Computed values

| crystal | space group | case | theory | remark | result |
|---|---|---|---|---|---|
| SiH3(NiPr2) on clean GaAs(110) | - | adsorbed without dissociation, 0.74/nm² | ωB97M-V//r2SCAN+rVV10 | the same calculation in r2SCAN+rVV10 missed its lab check | ΔE_ads (negative means binding) -0.86 eV |
| rhombohedral AlLaO3 | - | Sc_Al center | DD-RSH-CAM | this charge state isn't settled | shortest Sc–O bond length, q = +2 1.90 Å; off-center displacement of Sc (charge state +2) 0.20 Å; shortest Sc–O bond length, q = +1 2.01 Å; off-center displacement of Sc (charge state +1) 0.02 Å; shortest Sc–O bond length, q = 0 2.02 Å; off-center displacement of Sc (charge state 0) 0.00 Å |
| (111) SrZrO3/BaZrO3 perovskite SL | - | 1 and 1 cation planes in turn, stress-free, space group Pmn21, pseudocubic axes a ≤ b ≤ c, single domain at 0 K and fixed strain | r2SCAN+rVV10 with PBEsol's Born charges and ε∞ | not checked against measurements; the cell is polar, so this may be a frozen ferroelectric's response | smallest eigenvalue of the static dielectric tensor 34.4; second-largest eigenvalue of the total (electronic + ionic) dielectric tensor 39.1; static dielectric constant κ along the highest-permittivity principal axis 45.4 |
| hydroxylated (0001) surface of α-Al2O3 with a bridging OH density of 15.3 nm⁻² | - | C atom (in a molecule with no bond to the surface; bonded to H and 2 C) of intact adsorbed 2,2,6,6-tetramethyl-3,5-heptanedione (enol), adsorption density 0.73 nm⁻² | HSE06 ΔSCF on r2SCAN+rVV10 geometries | its lab check passed, but had no case like this | C 1s binding energy (referenced to the vacuum level of the adsorbate-free surface, calibrated to one measured line) 289.42 eV |
| AlNi | Pm-3m, No. 221 | vacancy-mediated migration of Sc, substitutional on the Al site, paired with V_Al | r²SCAN | - | q_Bader(Sc) at the transition state 1.50 e; local magnetic moment on Sc in the transition state 0 μB; relaxation volume ΔV_rel at the transition state 7.3 Å³; minimum Sc-Ni distance at the transition state 2.51 Å; minimum Sc-Al distance at the transition state 2.86 Å |
| h-BN | P63/mmc | N on B's site next to interstitial H, at the measured lattice, charge 0, Cs symmetry | GGA-PBEsol | - | length of the defect's H-N bond 1.017 Å; H···A distance (A = nearest acceptor faced by the defect H, here N) 2.007 Å; average distance between the defect N atom and 2 neighboring N atoms 1.405 Å |
| RuSi | Pm-3m, No. 221 | V impurity, chemical potentials bounded by the elemental phases or spontaneous vacancy formation, competing compounds not considered | RPBE on r2SCAN geometries | not checked against measurements; the lone guest isn't fully relaxed; this route is in doubt | equilibrium E_a for interstitial diffusion from the ground-state site, Ru-rich 6.47 eV; equilibrium E_a for interstitial diffusion from the ground-state site, Si-rich 6.72 eV |
| Pd(111)/Al0.67Sc0.33N(0001)/Pt(111) capacitor, listed top to bottom, with wurtzite Al0.67Sc0.33N, short-circuited | - | 8 cation planes thick, ordered alloy with zigzag chains of the rarer cation, fcc Pt and fcc Pd strained to fit the film, abrupt single-domain model | r2SCAN+rVV10 | not checked against measurements | lower principal strain of the bottom electrode to fit the film (positive if tensile) 1.3 %; higher principal strain of the bottom electrode to fit the film (positive if tensile) 1.8 %; lower principal strain of the top electrode to fit the film (positive if tensile) 2.2 %; higher principal strain of the top electrode to fit the film (positive if tensile) 2.7 % |
| OH-terminated α-cristobalite SiO2(101) with 4.9 single Si-OH groups per nm² | - | band of the O-H stretch of weakly hydrogen-bonded OH bonded to Si (the higher in wavenumber of 2 such; 4 modes per cell), 1.6 nm² surface cell | r2SCAN+rVV10 | such values missed their lab check in r2SCAN+rVV10; rough for a hydrogen-bonded group | Morse-corrected vibrational frequency 3579 1/cm |
| GaN(0001) with an overlayer of Al2O3 | - | O atom (bonded to 3 Al at 1.72 to 1.91 Å; 4.0 Å from the defect's centre; 3.4 Å into the amorphous Al2O3 from the interface at the N face (000-1) of GaN) at interstitial H (charge -1; 5.2 Å into the amorphous Al2O3 from the interface at the Ga face (0001) of GaN) in a stack | r2SCAN ΔSCF on HSE06 geometries | atoms' shifts narrowly missed their lab check; one small model of the interface; the glass has partly ordered; atoms move off their sites | O 1s CLS vs. mean BE inside defect-free a-Al2O3 -0.99 eV |
| wurtzite AlN(0001) thin film sandwiched between MoSi2(110) electrodes under short-circuit conditions | - | 8 cation planes thick, tetragonal MoSi2 strained to fit the film, abrupt single-domain model, polarized from bottom to top, with one N vacancy in the outermost layer at the bottom interface, one per 75 Å², neutral cell, planes counted from the interface that the polarization points away from | r2SCAN+rVV10 | not checked against measurements; an electrode reconstructed | average Bader charge of the cations in cation plane 1 2.36 e; average Bader charge of the cations in cation plane 2 2.40 e; average Bader charge of the cations in cation plane 3 2.40 e; average Bader charge of the cations in cation plane 4 2.40 e; average Bader charge of the cations in cation plane 5 2.40 e; average Bader charge of the cations in cation plane 6 2.40 e |
| zinc-blende ZnS | F-43m | Na on Zn's site next to interstitial H, in its lowest form at each charge | HSE | the pair may not be bound; not checked against measurements | relaxation volume ΔV_rel of the -2 charge state, Fermi energy at the valence band edge 16.9 Å³; V_rel (q = -2, E_F = CBM) -3.3 Å³; lowest (most negative or least positive) strain derivative of the formation energy among defect orientations, (001) biaxial tension, charge state -2, Fermi level at the valence band maximum -66 meV/%; max. slope of formation energy vs. (001) biaxial tensile strain across orientational variants of the defect, q = -2, E_F = VBM -64 meV/%; strain derivative of the defect formation energy for uniaxial stress along [110] (tensile strain positive), charge state -2, E_F at the VBM, minimum over defect orientations -40 meV/%; formation energy change per unit tensile strain under [110] uniaxial stress, highest value over orientations, q = -2, E_F at the valence band maximum -26 meV/% |
| O vacancy with 2 added H atoms near the monoclinic HfO2(001)/amorphous SiO2 interface | - | at a depth of 0.2 Å in monoclinic HfO2 from interface 1 | HSE | one site in one model | net spin magnetic moment in charge state 0 0.00 μB |
| the fourth transition state in the aqueous oxidation of the Ge-Si bond of GeH3-SiH3 (a cluster model of SiGe) by H2O2 with F⁻ | - | 3 further explicit waters, etchant at 1 mol/L, its parts already together, multistep oxidation; at this point: Ge-O forms and O-O breaks | ωB97M-V/SMD//B3LYP-D4 | - | IAO net charge q(Ge) of the central atom -0.30 e; IAO charge q(Si) of the leaving atom 1.07 e; Ge-O Wiberg bond order (forming bond) 0.19 |
| V2AlC | P63/mmc | Cl migration by the interstitial mechanism, at the highest saddle for diffusion within the (001) plane, Cl next to 3 V and 3 Al and 1 C | r²SCAN | - | closest Cl-V contact 2.16 Å; closest Cl-Al contact 2.22 Å; closest Cl-C contact 2.66 Å; distance between the Cl atom and the closest Al site of the perfect lattice 1.73 Å; Cl jump distance 1.81 Å |
| W2N | I41/amd, No. 141 | isolated 0.21 nm thick (100) slab, 1 monolayer | RPBE on rescaled r2SCAN geometries | this method missed its lab check on elements' work functions | work function Φ 4.47 eV |
| gaseous TaF3Cl2 | - | name: dichlorotrifluorotantalum | binary-encounter-Bethe (BEB) theory on Hartree-Fock orbitals with an ωB97M-V threshold | not checked against measurements | ⟨σ_ion v⟩ for Maxwellian electrons at kT_e = 2 eV 5.9e-17 m³/s; ⟨σ_ion v⟩ for Maxwellian electrons at kT_e = 3 eV 8.1e-16 m³/s |
| hydroxylated monoclinic ZrO2(001), with 7.5 bridging OH per nm² | - | 1.07 nm² cell | r2SCAN+rVV10 | - | valence band edge of the top half of the slab, referenced to the vacuum level -7.09 eV; conduction band edge of the slab's upper half on the absolute (vacuum) scale -2.69 eV |
| ordered Hf0.5Zr0.5O2 | Pc, No. 7 | V_O-H_i, at an O site coordinated by 2 Hf and 1 Zr (mean distance 2.11 Å), magnetic moment 1 μB in charge state +2 and 0 μB in charge state +1, metastable configuration in charge state +1 | DD-r2SCAN | one charge is never the lowest (negative U); the pair isn't bound at some charges; such values missed their lab check | Franck–Condon energy E_FC in final charge state +2, from the ground-state geometry of initial charge state +1 0.98 eV; HR factor, q = +2, starting at the q = +1 geometry 30; effective vibrational energy ħΩ of the charge +2 state along the +2/+1 configuration coordinate 26 meV; Franck–Condon energy E_FC in final charge state +1, from the ground-state geometry of initial charge state +2 0.89 eV; HR factor, q = +1, starting at the q = +2 geometry 27; effective vibrational energy ħΩ of the charge +1 state along the +2/+1 configuration coordinate 25 meV |
| bare, unpassivated (-111) surface of the monoclinic polymorph of HfO2 | - | adsorbed product of the step Sn(NMe2)4 → Sn(NMe2)3* + NMe2*, adsorption density 0.76 nm⁻² | r2SCAN on r2SCAN+rVV10 geometries | the product may have lower forms | adsorbate-induced vacuum level shift relative to the adsorbate-free surface -0.98 eV |
| short-circuited Mo(110)/HfO2(001)/Mo(110) capacitor with a polar Pca2_1 film | - | film thickness 10 cation planes, BCC Mo electrodes strained to the film, sharp interfaces, single domain, cubic fluorite reference for P | LDA on r2SCAN+rVV10 geometries | not checked against measurements | E_z in the film (+z along the out-of-plane polarization) 1.9 MV/cm |
| a-GaZnO (Ga:Zn = 1:1) | - | O atom (bonded to 2 Ga and 1 Zn; 3.38 Å from the defect) at interstitial H (charge -1; as H on metal; nearest metals Zn at 1.6 Å, Zn at 1.8 Å, Ga at 3.1 Å, Ga at 3.1 Å and Zn at 3.3 Å) | HSE06 on r2SCAN geometries | such values missed their lab check; a learned potential made the glass; usually not the lowest form at this charge | ¹⁷O quadrupolar coupling constant C_Q 5.91 MHz |
| Mo | Im-3m, No. 229 | Au solute atom at the (110) surface, stepped (5 4 -1) surface without reconstruction, 11.5 Å terraces, steps parallel to [1-11], one step-edge Mo replaced by Au every 8.1 Å along the step | GGA-PBEsol | converged only to about 0.04 eV | change in work function (Φ − Φ_clean) 0.08 eV |
| diamond cubic Si | Fd-3m, No. 227 | Ga_Si-S_Si, charge 0, spin 1/2, about C3v symmetry, nucleus: Si with 4 Si at 2.35 to 2.36 Å, 3.86 Å from the atom with the most spin, mean of 3 alike | DD-PBE0 on HSE06 geometries | probably depends on the cell's size; the isotropic part lacks core polarization | A_iso(²⁹Si) -9.78 MHz; A_dip(²⁹Si) (A∥ = A_iso + 2A_dip) -0.60 MHz |
| amorphous In-Zn oxide (In:Zn = 1:5) | - | Zn atom (bonded to 4 O at 1.98 to 2.00 Å), defect-free, quenched sample 3 | LAK on r2SCAN geometries | such values missed their lab check; a learned potential made the glass; the sign means little, as η is near 1 | ⁶⁷Zn NMR quadrupolar coupling parameter C_Q 6.6 MHz |
| wurtzite AlN | P63mc, No. 186 | C_N-Sc_Al, charge +3, C1 symmetry, atom: the defect's C, with 1 N, 2 Al and 1 Sc as neighbours | r²SCAN | - | single-atom spring constant k_max along the stiffest direction with all other atoms clamped 35.9 eV/Å²; middle eigenvalue of the on-site force-constant matrix with all other atoms held fixed 19.7 eV/Å²; on-site force constant along the softest direction (all other atoms fixed) 8.06 eV/Å² |
| clean TiN(100) slab | - | band of the antisymmetric Ti-N stretch of N bonded to Mo and five Ti (the lower in wavenumber of 2 such; one mode per cell) at the reacting site after the step MoO2Cl2 → MoO2Cl* + Cl*, 1.2 nm² surface cell | rev-vdW-DF2 | the product may have lower forms | ⟨d⟩ of the stretching bonds 2.147 Å |
| amorphous indium gallium zinc oxide with an atomic ratio of In:Ga:Zn = 1:3:6 | - | O atom (neighbours Ga at 1.82 Å (which has 4 O), Ga at 1.95 Å (5 O), In at 2.12 Å (6 O)), quenched structure 6, no defects | LAK ΔSCF on r2SCAN geometries | not checked against measurements; a learned potential made the glass | O 1s XPS binding energy shift vs. the mean over O atoms in the defect-free film -0.23 eV |
| amorphous indium gallium zinc oxide with an atomic ratio of In:Ga:Zn = 2:1:2 | - | Zn atom (bonded to 4 O at 1.92 to 2.08 Å), quenched structure 6, no defects | r2SCAN with semicore states | such values missed their lab check; a learned potential made the glass | ⁶⁷Zn NMR quadrupolar coupling parameter C_Q -19.4 MHz |
| Re | P63/mmc, No. 194 | bound vacancy–oxygen pair, exposed to H2O and H2 at 1 bar each, equilibrium vacancy population, compound formation suppressed | PBEsol on rescaled r2SCAN geometries | not checked against measurements | log₁₀ solubility of O (O/host atomic ratio) at 100 °C -52.6; log₁₀ solubility of O (O/host atomic ratio) at 400 °C -30.0; log₁₀ solubility of O (O/host atomic ratio) at 800 °C -19.4 |
| surface reaction SiF3CH3_ads → CH3_ads + SiF3_ads at the Si/Ti-terminated (0001) surface of Ti5Si3 | - | - | rev-vdW-DF2 | not checked against measurements; the program warned about an electronic state | energy of reaction with all species adsorbed separately -1.00 eV |
| gaseous Sn(CH3CH2O)(CH3)3 | - | - | ωB97X-D3(BJ) | - | electric dipole magnitude 1.93 D |